[PET-OMAD-S+D3(BJ) (machine-learned potential)] Ga5P2As2Sb (Cm), +2% biaxial strain in (001), no Poisson relaxation: E_strained − E_unstrained = 8.689 meV atom⁻¹, half-trace of the in-plane stress tensor (compression negative) = 3.042 GPa
[PBE] Hf2S2SeTe, nanosheet, -1.2% in-plane biaxial strain: E_strained − E_unstrained = 3.336 meV atom⁻¹, mean in-plane 2D stress (positive = tensile) = -1.032 N/m
[PET-OMat-S (machine-learned potential)] GeSi2O6 (C2), -2.25% biaxial strain in the (100) plane, other dimensions held: E_strained − E_unstrained = 4.415 meV atom⁻¹, half-trace of the in-plane stress tensor (compression negative) = -2.393 GPa
[PBE0] Mg2TiSiO6 (R3), +2% uniaxial strain along [0001] (remark: doubtful: it includes the strain energy of another functional's geometry): E_strained − E_unstrained = 6.844 meV atom⁻¹
[PBEsol] LaYAl2O6 (I-42m), +1.6% biaxial strain in (001), no Poisson relaxation: E_strained − E_unstrained = 6.700 meV atom⁻¹, half-trace of the in-plane stress tensor (compression negative) = 6.597 GPa
[GFN1-xTB (tight binding)] spinel CdGa2O4, ε = +2% along [110], all other strain components zero: E_strained − E_unstrained = 1.896 meV atom⁻¹, uniaxial stress (tension positive) = 2.417 GPa
[PBE+D3(BJ)] SnCl4 (P2/c), +0.8% (001) biaxial strain: E_strained − E_unstrained = 0.024 meV atom⁻¹, half-trace of the in-plane stress tensor (compression negative) = 0.149 GPa
[PET-OMAD-S (machine-learned potential)] Sn7Ge (P-43m), -1.5% (110) biaxial strain: E_strained − E_unstrained = 3.404 meV atom⁻¹, half-trace of the in-plane stress tensor (compression negative) = -1.079 GPa
[LDA] ScTlS2 (P63/mmc), +2% (10-10) biaxial strain: E_strained − E_unstrained = 6.359 meV atom⁻¹, half-trace of the in-plane stress tensor (compression negative) = 2.395 GPa
[PET-OMat-S+D3(BJ) (machine-learned potential)] argutite (GeO2), -0.8% (001) biaxial strain: E_strained − E_unstrained = 1.353 meV atom⁻¹, half-trace of the in-plane stress tensor (compression negative) = -2.872 GPa
[rigid-ion Morse (force field)] NiO (R-3m), +2% (11-20) biaxial strain: E_strained − E_unstrained = 8.507 meV atom⁻¹, half-trace of the in-plane stress tensor (compression negative) = 7.203 GPa
[PET-OMat-S (machine-learned potential)] tetragonal BaO2 (I4/mmm), uniaxial strain ∥ [110]: +3%: E_strained − E_unstrained = 4.667 meV atom⁻¹, uniaxial stress (tension positive) = 2.744 GPa
[GFN1-xTB (tight binding)] wurtzite SiGe (P63mc), +2.4% biaxial strain in the (0001) plane: E_strained − E_unstrained = 12.79 meV atom⁻¹, half-trace of the in-plane stress tensor (compression negative) = 3.515 GPa
[SevenNet-0 (machine-learned potential)] AgPt3Au2 (C2), -0.8% (001) biaxial strain: E_strained − E_unstrained = 1.408 meV atom⁻¹, half-trace of the in-plane stress tensor (compression negative) = -1.701 GPa
[r2SCAN] Cd3Se2Te (P3m1), +3% (0001) biaxial strain: E_strained − E_unstrained = 13.31 meV atom⁻¹, half-trace of the in-plane stress tensor (compression negative) = 2.246 GPa
[PBE] Ag3Cu3Sn2 (Pmm2), +1.5% (100) biaxial strain (remark: doubtful): E_strained − E_unstrained = 1.858 meV atom⁻¹
[PET-MAD-S 1.6 (machine-learned potential)] ZrMoN2 (C2/m), +1.6% biaxial strain in (001), no Poisson relaxation: E_strained − E_unstrained = 9.003 meV atom⁻¹, half-trace of the in-plane stress tensor (compression negative) = 7.690 GPa
[CHGNet 0.3.0 (machine-learned potential)] KSrCO3F (P-6m2), ε = +4.5% along [0001], all other strain components zero: E_strained − E_unstrained = 7.396 meV atom⁻¹, uniaxial stress (tension positive) = 2.822 GPa
[PBE] t-HfO2, +0.75% (001) biaxial strain: E_strained − E_unstrained = 2.003 meV atom⁻¹, half-trace of the in-plane stress tensor (compression negative) = 4.161 GPa
[MEAM (force field)] MnFeCo4Ni2 (P3m1), +2% biaxial strain in the (0001) plane: E_strained − E_unstrained = 9.066 meV atom⁻¹, half-trace of the in-plane stress tensor (compression negative) = 6.158 GPa
[Tersoff (force field)] bromellite (BeO), uniaxial strain ∥ [0001]: +0.8%: E_strained − E_unstrained = 0.714 meV atom⁻¹, uniaxial stress (tension positive) = 3.845 GPa
[rigid-ion Morse (force field)] Ba2ZrTiO6 (P4/mmm), -0.75% (001) biaxial strain: E_strained − E_unstrained = 1.673 meV atom⁻¹, half-trace of the in-plane stress tensor (compression negative) = -2.637 GPa
[r2SCAN] InGaZnO4 (R3m), +0.75% (0001) biaxial strain: E_strained − E_unstrained = 1.207 meV atom⁻¹, half-trace of the in-plane stress tensor (compression negative) = 2.132 GPa
[PET-OMat-S (machine-learned potential)] TbYNi4 (F-43m), +2% biaxial strain in (001), no Poisson relaxation: E_strained − E_unstrained = 9.448 meV atom⁻¹, half-trace of the in-plane stress tensor (compression negative) = 4.678 GPa